Simulation summary

We ran DFT (r2SCAN) on HoPtAs [P63/mmc] and found that its volume is 19.8 Å³ per atom.
When triclinic Ca16CrMo15O48 [P-1, #2] is calculated with r2SCAN+U, the volume is 11.9 Å³ per atom.